Computed values

According to r2SCAN+rVV10, an unsupported 4-cation-layer Hf0.5Zr0.5O2 (110) slab cleaved from the centrosymmetric orthorhombic Pbcn phase (indexed on a 5.0 × 5.7 × 5.2 Å cell, Hf and Zr in alternate planes, with 2 H2O taken up on each face per 39 Å² cell) (remark: not checked against measurements; sensitive to the arrangement of H; the k-mesh can miss a band edge) has an ionisation energy (mean of both faces) of 7.41 eV, an electron affinity (mean of both faces) of 2.17 eV and a computed band gap (counting any surface states) of 5.25 eV.

According to r2SCAN+rVV10, a free-standing (010) slab of polar orthorhombic (Pca21) HfO2 with 6 cation layers (polar axis c, 2×1 cell, bare, doped with 2 Y for Hf and 1 O vacancy per 53 Å² cell, dopants in the second cation layer at the face with the higher vacuum level before doping) (remark: not checked against measurements; the k-mesh can miss a band edge) has an ionisation energy (face with the higher vacuum level before doping) of 7.69 eV, an ionisation energy (face with the lower vacuum level before doping) of 8.15 eV, an electron affinity (face with the higher vacuum level before doping) of 3.37 eV, an electron affinity (face with the lower vacuum level before doping) of 3.83 eV and a computed band gap (counting any surface states) of 4.32 eV.

According to r2SCAN+rVV10, a free-standing (001) slab of polar orthorhombic (Pca21) ZrO2 with 6 cation layers (polar axis c, 1×2 cell, with 2 × (OH⁻ added on the positive face and H⁺ added on the negative face), doped with 1 Y for Zr and 1 interstitial H per 53 Å² cell, dopants in the outermost cation layer at the polarization's negative face) (remark: not checked against measurements; sensitive to the arrangement of H; the k-mesh can miss a band edge) has an ionisation energy (polarization's positive face) of 6.68 eV, an ionisation energy (polarization's negative face) of 5.76 eV, an electron affinity (polarization's positive face) of 2.66 eV, an electron affinity (polarization's negative face) of 1.74 eV and a computed band gap (counting any surface states) of 4.02 eV.

At the one-shot HSE06 on r2SCAN+rVV10 orbitals and geometries level, a free-standing (-111) slab of monoclinic (P21/c) HfO2 with 6 cation layers (with 2 H2O taken up on each face, doped with 1 La for Hf and 1 interstitial H per 44 Å² cell, dopants in the outermost cation layer) (remark: not checked against measurements; sensitive to the arrangement of H; the k-mesh can miss a band edge) shows an ionisation energy (face near the dopants) of 7.07 eV, an ionisation energy (far face) of 7.27 eV, an electron affinity (face near the dopants) of 1.25 eV, an electron affinity (far face) of 1.45 eV and a computed band gap (counting any surface states) of 5.82 eV.